Simulation summary

DD-r²SCAN run on 2H-AlN, substitutional Ir impurity at the Al site (Ir(Al)), spin magnetic moments of 2 and 1 μB in charge states -2 and -3, respectively, metastable in charge state -3 (remark: the carrier changes its orbital on the way; from an extrapolated curve; such barriers missed their lab check, and real ones can be far lower) finished: classical activation energy for electron capture at charge -2, from the CC diagram = 0.00 eV
r²SCAN run on InAlP2 (P-4m2) with O on 6.25% of the P sites (1.4×10²¹ cm⁻³), ordered alloy, periodic array of neutral dopants, at the undoped r2SCAN lattice (remark: not checked against measurements) finished: direction-averaged linear strain of the lattice at zero stress = -0.687 %, c-axis strain εc for an unconstrained cell = 1.145 %, strain ⊥ c expected on cell optimisation = -1.604 %, lattice strain Δa/a0 normalised by the number of dopant atoms per unit volume = -5.05 Å³, calculated strain-induced band-gap shift (dopant lattice strain only) = -0.130 eV
r²SCAN+rVV10 run on Ge(100)-(2×1):H (one H on each dimer atom) after adsorbing 4.7 HCl per nm², 1.28 nm^2 surface supercell (remark: a rebuilt layer, which a real surface needn't reach) finished: initial mean Bader charge of surface Ge later bonded to 1 added Cl = -0.01 e, mean net atomic charge (Bader) after modification, surface Ge with 1 added Cl neighbours = 0.44 e, pre-modification average Ge–Ge back-bond distance (bonds that remain unbroken) at surface Ge sites that bind 1 added Cl = 2.461 Å, average backbond length to Ge after the modification for surface Ge bound to 1 of the added Cl (intact backbonds only) = 2.462 Å
rev-vdW-DF2//r²SCAN+rVV10 run on clean (001) surface of GaAs in the c(4×4)α reconstruction, reaction PH2C(CH3)3(g) → PHC(CH3)3* + H* (dissociative adsorption; PHC(CH3)3 goes to the Ga atom and H to the As atom) at the two atoms of one dimer (bare Ga and bare As), middle dimer of the dimer group, 1.28 nm² slab cell (remark: r2SCAN+rVV10 missed its lab check on barriers) finished: activation barrier relative to the adsorbed state = 1.43 eV, transition-state energy relative to the separated reactants = 0.33 eV, reverse activation barrier Ea(rev) = 0.82 eV
HSE run on 4H-SiC (No. 186), substitutional As impurity at the Si site adjacent to a substitutional vanadium impurity at the Si site, on a hexagonal Si lattice site and a quasi-cubic Si lattice site, respectively, total spin moment 1 μB in the +1 charge state and 2 μB in the 0 charge state (remark: such values missed their lab check) finished: Franck–Condon energy EFC in final charge state +1, from the ground-state geometry of initial charge state 0 = 0.38 eV, Huang–Rhys factor on the q = +1 potential energy surface, starting from the q = 0 structure = 4.5, effective harmonic phonon energy of the q = +1 potential energy curve in the +1/0 configuration coordinate diagram = 76 meV, Franck–Condon energy EFC in final charge state 0, from the ground-state geometry of initial charge state +1 = 0.37 eV, Huang–Rhys factor on the q = 0 potential energy surface, starting from the q = +1 structure = 4.6, effective harmonic phonon energy of the q = 0 potential energy curve in the +1/0 configuration coordinate diagram = 75 meV
HSE run on HfZrO4 (No. 7), Sc–vacancy defect pair (Sc(Hf)–Va(O)), polar orthorhombic phase, Hf and Zr in alternate (001) planes, charge 0, spin 1/2, on the O site with 2 Hf and 1 Zr at a mean 2.11 Å, about C1 symmetry, nucleus: Zr with 7 O at 2.04 to 2.28 Å, 3.54 Å from the atom with the most spin finished: quadrupolar coupling constant of ⁹¹Zr = 23.0 MHz, asymmetry parameter η = 0.27, atomic spin population (Voronoi partitioning) = 0.006 electrons, s-orbital spin population in the atom's PAW sphere = 0.002 electrons, integrated d spin density inside the atomic PAW sphere = 0.004 electrons
r²SCAN run on Mo3Si (No. 223), Pd diffusing by the vacancy mechanism, replacing molybdenum, with a molybdenum-site vacancy as its partner (remark: not checked against measurements; an upper bound; activation energies built on it missed their lab check) finished: energy barrier for migration parallel to [010] = 3.10 eV, upper bound on the migration barrier for three-dimensional diffusion = 3.33 eV, energy of the highest solute–vacancy exchange transition state above the lowest-energy solute–vacancy pair = 1.79 eV
r²SCAN+rVV10 + harmonic transition-state theory on rescaled r²SCAN geometries and vibrations run on WC (No. 187), Ar(i) diffusion, at rest Ar takes a site of C and pushes that atom out, in the fastest direction, nearly isotropic, under 1 bar of Ar, as if the solution stayed dilute and no compound formed (remark: not checked against measurements; the small cell strains the interstitial, raising its energy; the small cell strains the saddle, raising its energy) finished: log10 permeability in atoms/(m·s) at 100 °C = -247.2, log10 permeability in atoms/(m·s) at 400 °C = -130.2, log10 permeability in atoms/(m·s) at 800 °C = -75.9